Calculated properties

| crystal | space group | functional | result |
|---|---|---|---|
| CaCu2S2 | P-3m1 | HSE | computed direct gap E$_g$^dir 1.49 eV; density 4.34 g cm⁻³; E$_{compound}$ − E$_{competing}$ phases 22 meV/atom |
| Cs$_2$PdCl$_6$ | Fm-3m, no. 225 | HSEsol | computed direct gap E$_g$^dir 2.73 eV; density 3.63 g cm⁻³ |